Ca5MnSe6 [C2/m] was studied in r2SCAN, where its net magnetic moment μ equals 0.42 μB per atom.